Formula, System, Theory, Remark, Eckart tunneling factor at the highest transition state (100 °C), Eckart tunneling factor at the highest transition state (200 °C), Eckart tunneling factor at the highest transition state (300 °C), Eckart tunneling factor at the highest transition state (400 °C)
gas-phase reaction Hf(CH3O)3Cp + B(OH)(OSiH3)2 → Hf(OB(OSiH3)2)(CH3O)3 + CpH, second reactant: a molecular model of boron's hydroxyl; surface modeled: silica, ωB97M-V//ωB97X-D3(BJ), "another of the model's groups binds in the highest saddle, which may lie too low", 3.8, 2.2, 1.7, 1.5